Simulation summary

face-centered tetragonal indium was studied in mBEEF, where its density of states within about 0.2 eV of the Fermi level equals 0.393 states/eV per atom and its mean Fermi velocity equals 16.85 10⁵ m/s. Within TM, AuCu6Si (P-6m2) (remark: doubtful) is found to have a density of states within about 0.2 eV of the Fermi level of 0.332 states/eV per atom. MgScZn2 (Fm-3m) was studied in r2SCAN, where its density of states within about 0.2 eV of the Fermi level equals 0.333 states/eV per atom, its mean Fermi velocity equals 7.674 10⁵ m/s, its Drude plasma energy (mean over directions) equals 5.679 eV and its resistivity times mean free path, ρλ (mean over directions) equals 12.52 10⁻¹⁶ Ω m². ScHfB4 (Immm) was studied in PBEsol, where its density of states within about 0.2 eV of the Fermi level equals 0.197 states/eV per atom, its shear modulus (Hill average) equals 235.7 GPa, its Young's modulus (Hill average) equals 528.0 GPa, its Drude plasma energy (mean over directions) equals 5.407 eV, its resistivity times mean free path, ρλ (mean over directions) equals 12.54 10⁻¹⁶ Ω m² and its Poisson's ratio (Hill average) equals 0.120. Within LDA, HfCuSi2 (P4/nmm) (+1.2% biaxial strain in the (001) plane) is found to have a density of states within about 0.2 eV of the Fermi level of 0.412 states/eV per atom. C49 hafnium disilicide (Cmcm) was studied in SG4, where its density of states within about 0.2 eV of the Fermi level equals 0.239 states/eV per atom. Ni5Al3 (Cmmm) (+2% biaxial strain in the (100) plane, other dimensions held) was studied in r2SCAN+rVV10, where its density of states within about 0.2 eV of the Fermi level equals 0.506 states/eV per atom, its energy relative to the unstrained cell equals 11.24 meV/atom and its mean in-plane stress, positive in tension equals 7.443 GPa. Within optB88-vdW, HfIrPtAu (Pmmm) is found to have a density of states within about 0.2 eV of the Fermi level of 0.123 states/eV per atom. Within PBEsol+SOC, LaCoP (I41md) (-1.6% biaxial strain in the (001) plane) is found to have a density of states within about 0.2 eV of the Fermi level of 0.984 states/eV per atom. Y4S (R-3m) was studied in optB88-vdW, where its density of states within about 0.2 eV of the Fermi level equals 1.202 states/eV per atom. Within HISS, MnIn (P6/mmm) is found to have a density of states within about 0.2 eV of the Fermi level of 0.349 states/eV per atom, a spin polarisation near the Fermi level of -14.33 % and a largest spin moment on one atom of 4.438 μB. Within r2SCAN, WC-type molybdenum phosphide (+0.75% shear strain between [11-20] and [1-100]) is found to have a density of states within about 0.2 eV of the Fermi level of 0.376 states/eV per atom, a mean Fermi velocity of 6.346 10⁵ m/s, a Drude plasma energy (mean over directions) of 5.482 eV, a resistivity times mean free path, ρλ (mean over directions) of 11.50 10⁻¹⁶ Ω m², an energy relative to the unstrained cell of 0.304 meV/atom and a shear stress of 0.894 GPa.